First-principles data

bare Ru(0001) surface, reaction Ru(tmm)(CO)3 → Ru(tmm)(CO)2* + CO* (Ru(tmm)(CO)3 = tricarbonyl(trimethylenemethane)ruthenium) at a full inhibitor layer of aniline (bound by aniline → C6H6N* + ½ H2; 1.9 per nm²), cell footprint 1.57 nm², gas pressure set to 10 Pa by transition-state theory on optB88-vdW//r²SCAN+rVV10 (remark: not checked against measurements; the product can fall back, so it assumes a further step that takes 1 s; with estimated vibrations) → log10 of the net rate per site in s⁻¹ at 150 °C, ignoring competing reactions 2.1, log10 of the net rate per site in s⁻¹ at 250 °C, ignoring competing reactions 1.7, log10 of the net rate per site in s⁻¹ at 350 °C, ignoring competing reactions 1.4
the reaction HCN* → CN* + H* on Si-terminated hexagonal MoSi2(10-11) by optB88-vdW//rev-vdW-DF2 (remark: not checked against measurements; the surface itself rearranges) → reaction energy for separately adsorbed reactants and products 0.29 eV